crystal; case; theory; remark; number of broken back bonds in the cell
originally adsorbate-free Ge(100) with buckled dimer rows in p(2×2) order, with 6.3 S nm⁻² added by adsorption; surface area of 1.28 nm² per cell; r²SCAN+rVV10; a rebuilt layer, which a real surface needn't reach; 6
β-Si3N4(10-10) with 4.5 NH2 and 4.5 NH per nm², after replacing 4.5 NH2 per nm² by Br; 1.32 nm² cell; r²SCAN+rVV10; -; 0
I-covered Rh(111) at a coverage of 5.4 I atoms/nm², starting from the clean surface; surface area of 0.75 nm² per cell; r²SCAN+rVV10; r2SCAN+rVV10's magnetism here may be an artefact; 0
initially bare Ta(110), after adsorbing 13.0 O per nm²; 0.92 nm² cell; r²SCAN+rVV10; -; 0
initially bare Co(0001), after adsorbing 19.0 H per nm²; 0.63 nm² cell; r²SCAN+rVV10; -; 0
initially bare NiSi(010), in the setting Pnma, whose b is the shortest axis, after adsorbing 3.5 N per nm²; 1.13 nm² cell; r²SCAN+rVV10; "a rebuilt layer, which a real surface needn't reach; the starting surface has a lower form"; 8
initially bare Si0.5Ge0.5(100), with buckled dimers (p(2×2)), after adsorbing 4.9 H per nm²; 1.23 nm² cell; r²SCAN+rVV10; one random arrangement of the alloy; 0
initially bare tetragonal SrTiO3(001), SrO-ended, after replacing 7.4 O per nm² by S; surface area of 1.21 nm² per cell; r²SCAN+rVV10; a rebuilt layer, which a real surface needn't reach; 3